Simulation summary

formula & symmetry & system & functional & result \\
\hline
monoclinic NbTa3Cu2O11 & Cc, no. 9 & - & DFT (r2SCAN) & volumetric mass density 7.44 g/cm³; energy relative to competing phases 36 meV per atom; atomization energy per atom 6.64 eV/atom \\
hexagonal Pt3Rb4S5 (0001) & P6_3/mcm, no. 193 & - & DFT (r2SCAN) & ionization potential 2.57 eV \\
orthorhombic InSbTe & Pnma, no. 62 & temperature: 600, bands: hse06, carriers: electrons, doping: 19 & r2SCAN's bands fitted to HSE06's (with spin-orbit coupling) & HSE06 band gap of the underlying bands, including spin–orbit coupling 0.95 eV \\
monoclinic TaZr3O3NS4 & P2_1, no. 4 & - & DFT (r2SCAN) & bulk modulus 150 GPa \\